DFT results

According to PET-OMat-S (machine-learned potential), RhNi5Cr2 (#139) has a bulk elastic modulus of 195 GPa. According to PBEsol, Pd2Co5 (#12) has a bulk elastic modulus of 224 GPa. At the MACE-MPA-0 (machine-learned potential) level, Al3Pt2Ni2Si5 (#42) shows a bulk elastic modulus of 147 GPa. According to MACE-MPA-0+D3(BJ) (machine-learned potential), Hg2Cd3S2Se3 (#160) has a bulk elastic modulus of 49 GPa.